Simulation summary

DD-RSH-CAM gives a Zr dopant on a Zn site (Zr_Zn) in ordered Mg0.5Zn0.5Se in P-4m2 (ordered alloy) a ZPL position for hole capture by a center of charge +1 of 1.90 eV, a lattice reorganization energy λ (h⁺ capture, initial q = +1) of 0.41 eV, a ⟨ħω⟩ (h⁺ capture, initial q = +1) of 30 meV, a lower bound on the Huang–Rhys factor S for hole capture in charge state +1 of 13.9, a classical NMP hole-capture barrier (initial charge state +1) of 1.36 eV and a peak photon energy emitted if hole capture by the +1 charge state is radiative of 1.49 eV.
RPBE at r²SCAN's lattice gives the C–Si complex (C_Al–Si_Al) in α-Al2O3 (charge -1, C1 symmetry, local vibrational mode: the 3rd highest of 5) (remark: its lab check passed, but had no case like this) a harmonic frequency of 999 cm^-1.
ωB97X-D3(BJ) gives TiBr4 + CH3CH2OH → Ti(CH3CH2O)Br3 + HBr (gas-phase protonolysis) a ΔS‡(298 K, 1 bar) relative to separated reactants on the singlet surface of -157.3 J/(mol K) and a zero-point vibrational energy contribution to the enthalpy of activation from separated reactants along the singlet path of -11.6 kJ/mol.
r²SCAN on HSE06 geometries gives Ga on In's site next to interstitial F in bixbyite In2O3 in Ia-3 (charge 0, spin 1/2, on the In site with 6 O at a mean 2.18 Å, about C1 symmetry, nucleus: Ga with 6 O at 1.93 to 2.12 Å, part of the defect, 1.95 Å from the atom with the most spin) (remark: the isotropic part lacks core polarization; in a test radical the isotropic part was over 25% off the all-electron value) a ⁶⁹Ga isotropic hyperfine coupling of -91.1 MHz and a ⁶⁹Ga anisotropic hyperfine parameter b (A∥ = a + 2b) of -1.12 MHz.
r²SCAN gives an O atom (bonded to 2 In and 1 Ga; 2.92 Å from the defect) at an O vacancy (charge 0; the missing O was bonded to 1 In, 2 Ga and 1 Zn; nearest metals In at 1.6 Å, Ga at 1.7 Å, Ga at 2.3 Å, Zn at 2.8 Å and Ga at 3.4 Å) in amorphous In-Ga-Zn oxide (In:Ga:Zn = 2:3:1) (remark: not checked against measurements; a learned potential made the glass; with the core hole its sign may differ) an initial-state O 1s core-level shift (CLS) from the mean O binding energy in the defect-free film of -0.68 eV and an initial-state oxygen 1s core-electron binding energy minus that of the same atom without the defect of -0.22 eV.
DD-RSH-CAM gives Mn in an interstitial position (Mn_i) in cuprite Cu2O (remark: the guest may have taken a host atom's site; this charge state isn't settled) a distance between Mn and its nearest neighbor O in the +1 charge state of 1.92 Å.
DD-PBE0 on HSE06 geometries gives the Mg–Y complex (Mg_Al–Y_Al) in AlN (charge +1, spin 1, about C1 symmetry, nucleus: Al with 4 N at 1.86 to 1.90 Å, 3.31 Å from the atom with the most spin) a ²⁷Al quadrupolar coupling constant of 5.16 MHz and a ∫(ρ↑ − ρ↓) dV over the atom's Voronoi cell of -0.006 electrons.
harmonic transition-state theory on RPBE//rev-vdW-DF2 predicts that the reaction Hf(MeCp)(NH2)* → Hf(MeCp)* + NH2* on Hf/N-terminated HfN(100) has a 200 °C forward rate constant, log10(k/s⁻¹) of -0.4, a 300 °C forward rate constant, log10(k/s⁻¹) of 1.9, a 400 °C forward rate constant, log10(k/s⁻¹) of 3.6 and a log10 kb (s⁻¹ per site, unit coverages) at 300 °C of 9.8.